Simulation summary

| formula | symmetry | case | method | remark | result |
|---|---|---|---|---|---|
| Nb5CrCN5 | Pm | Hf_Nb (site 2 of 5), site fraction 1/10 | PBEsol | not the ground state | density of states within about 0.4 eV of the Fermi energy 0.438 states/eV per atom; spin polarization near the Fermi level 6.57 %; maximum site-projected spin moment 2.438 μ_B |
| intermetallic BaCaZn | P4/nmm | (110) slab, slab thickness = 5.4 Å | PBEsol | - | surface formation energy 0.49 J/m^2 |
| K3Sb2 | C2/c | - | PBEsol | - | bulk modulus 16 GPa |
| intermetallic La2Pt2Mg | P4/mbm | - | r2SCAN | - | mean atomic volume 24.8 Å3/atom |
| Ca2Pd2Cu | C2/m | - | OFR2 | - | density of states within about 0.4 eV of the Fermi energy 0.359 states/eV per atom |
| niobium sulfide NbS | P3m1 | Al_Nb, site fraction 1/18 | r2SCAN | - | density of states within about 0.4 eV of the Fermi energy 0.595 states/eV per atom |
| Sc3VRu4 | P4/mmm | (110) surface, 6.6 Å film | PBEsol | - | theoretical VBM–CBM gap 0.00 eV |
| orthorhombic Cd2SnO4 | - | Br_O (4-fold site), site fraction 1/16 | r2SCAN | - | cell parameter a 5.642 angstrom; lattice constant b 10.43 angstrom; length of lattice vector c 3.260 angstrom; average distance from the dopant site to its 4 nearest neighbors 2.746 angstrom; ΔV_atom/V_atom 7.984 % |
| Ta4Ru | I4/m | - | rev-vdW-DF2 | doubtful: it includes the strain energy of another functional's geometry | formation enthalpy -0.21 eV per atom |
| WPd8 | I4/mmm | - | EAM (force field) | - | G_VRH 39.02 GPa; polycrystalline Young's modulus (Hill) 108.6 GPa; elastic tensor component C11 247.8 GPa; elastic tensor component C12 109.0 GPa; elastic tensor component C13 150.3 GPa; elastic tensor component C33 187.8 GPa |
| Ta4SiC2 | Cmcm | neutral H_i, cell size N_atoms = 42 | HSE06 | - | density of states within about 0.4 eV of the Fermi energy 0.301 states/eV per atom |
| ordered Al1.5Ga0.5GeO5 | Cm | - | MACE-MPA-0+D3(BJ) (machine-learned potential) | - | speed of sound (shear waves, polycrystal) 4.470 km/s; Debye temperature ΘD from the average sound velocity 684.1 K |
| barium tin telluride Ba2SnTe3 | C2/c | (001) slab, slab thickness = 18.1 Å | r2SCAN | - | electron affinity (EA) 2.17 eV |
| lanthanum lutetium sulfide LaLuS3 | Pnma | - | HSE06 | - | theoretical VBM–CBM gap 3.39 eV |
| intermetallic Mg6AuGa | I4/mmm | (100) slab, slab thickness = 7.4 Å | PBEsol | - | density of states within about 0.2 eV of the Fermi energy 0.384 states/eV per atom |
| Cd2GeSe4 | I-42m | (101) slab, slab thickness = 10.5 Å | PBEsol | - | surface formation energy 0.28 J/m^2 |
| barium vanadium oxide Ba2V2O7 | C2/m | - | HSE06 | - | cell parameter a 7.953 angstrom; lattice constant b 10.22 angstrom; length of lattice vector c 5.089 angstrom; density 3.987 g/cm3; mean NN distance 1.865 angstrom; lattice angle β of the conventional cell 100.4 ° |
| Ru3Ir2NiAl2 | P4/mmm | (110) surface, 9.6 Å film | PBEsol | - | density of states within about 0.2 eV of the Fermi energy 0.899 states/eV per atom |
| Ag2CdGeS4 | Pmn21 | Sn substituting for Ge, 1 in 4 | HSE06 | - | cell parameter a 7.896 angstrom; lattice constant b 7.166 angstrom; length of lattice vector c 6.692 angstrom; average distance from the dopant site to its 4 nearest neighbors 2.400 angstrom; ΔV_atom/V_atom 1.654 % |
| francium potassium chloride Fr3KCl4 | Cmmm | - | r2SCAN | - | formation enthalpy -2.15 eV per atom |
| intermetallic CrIr3 | P63/mmc | (0001) slab, slab thickness = 8.5 Å | MACE-MPA-0 (machine-learned potential) | - | surface formation energy 2.42 J/m^2 |
| Ba2Cu2SSe2 | C2/m | Ni_Cu, site fraction 1/8 | r²SCAN+rVV10 | - | total spin moment ms of the cell 1 μ_B; maximum site-projected spin moment 0.884 μ_B |
| Sc2S2Te | Immm | - | PBEsol | without LO-TO splitting | highest Γ-point phonon frequency 331 cm-1 |
| Ga3NPAs | Imm2 | (100) slab, slab thickness = 7.4 Å | MGGAC | - | IP 5.29 eV |